the aqueous cleavage of the Ga-N bond of GaF2(H2O)-NHGa(OH)2(H2O) (a cluster model of GaN) by HF2⁻ (3 further explicit waters, etchant at 1 mol/L, a path on which the metal first binds the new group) was studied in r2SCAN-D4/SMD//B3LYP-D4 (remark: this method missed its lab check; no saddle was found, so a constrained structure stands in for it; includes the metal's uptake of water; the metal may hold too few waters; forms with a further bridge, which can be much lower, were left out), where its free energy of the third transition state (Ga-N bond breaking) with respect to the isolated reactants at 25 °C equals 9.3 kJ/mol.

Within r2SCAN-D4/SMD//B3LYP-D4, the silicon nitride wet-etch step in which aqueous HF with HCl breaks the Si-N bond of the model cluster Si(NH$_{2}$)F$_{2}$-NHSiH$_{3}$ (associative reaction path, 1 M etchant as a preformed complex, 3 added explicit waters) (remark: this method missed its lab check; in ωB97M-V/SMD it lies below a neighboring minimum, so is no barrier from that side) is found to have a Gibbs energy ΔG of transition state 3 (silicon–oxygen bond formation) at 25 °C with respect to the reactants at infinite separation of -47.6 kJ/mol.

the cleavage of the Si–O bond by H$_{3}$PO$_{4}$ in water for the Si(OH)$_{2}$F-OSiH$_{3}$ cluster model of SiO$_{2}$ (1 additional explicit water molecule(s), etchant 1 mol/L, associative pathway) was studied in r2SCAN-D4/SMD//B3LYP-D4 (remark: this method missed its lab check; in ωB97M-V/SMD it lies below a neighboring minimum, so is no barrier from that side), where its free energy of the third transition state (Si-O bond breaking) with respect to the isolated reactants at 25 °C equals 49.4 kJ/mol.

the cleavage of the Si–O bond by H$_{3}$PO$_{4}$ in water for the SiF$_{3}$-OSiH$_{3}$ cluster model of SiO$_{2}$ (associative pathway, 4 additional explicit waters, etchant concentration 1 mol/L) was studied in PBE0-D3(BJ)/SMD//B3LYP-D4 (remark: this method missed its lab check; in ωB97M-V/SMD it lies below a neighboring minimum, so is no barrier from that side), where its Gibbs energy ΔG of transition state 3 (hydrogen transfer step) with respect to infinitely separated reactants at 25 °C equals 14.8 kJ/mol.